Calculated properties

clean (001) surface of monoclinic ZrO2, ordered monolayer of the amine C10H6F17N (R-NH2 → RNH2*, R = 1H,1H,2H,2H-perfluorodecyl), 2.48 molecules/nm², 2 per cell; rev-vdW-DF2 (remark: this kind of calculation missed its lab check; such changes were mostly too negative; the surface may rebuild to a lower form; includes a rearrangement of the surface); vacuum level shift ΔE_vac on coating, excluding band bending: -0.79 eV
bare Rh(111) substrate, ordered monolayer of the sulfonic acid C6H6O3S (R-SO3H → RSO3* + ½ H2, R = phenyl), 4.6 molecules/nm², 2 per cell; rev-vdW-DF2 (remark: this kind of calculation missed its lab check; such changes were mostly too negative); Φ_coated − Φ_uncoated: -2.78 eV
bare Au(111) substrate, ordered monolayer of the carboxylic acid C8H8O2 (R-COOH → RCOO* + ½ H2, R = benzyl), 4.58 molecules/nm², 2 per cell; rev-vdW-DF2 (remark: this kind of calculation missed its lab check; such changes were mostly too negative; without the herringbone reconstruction); Φ_coated − Φ_uncoated: -0.64 eV
bare Ta(110), ordered monolayer of the thiol C11H24OS (R-SH → RS* + ½ H2, R = 11-hydroxyundecyl), 3.72 molecules per nm², 2 per cell; rev-vdW-DF2 (remark: this kind of calculation missed its lab check; such changes were mostly too negative); Φ_coated − Φ_uncoated: -2.04 eV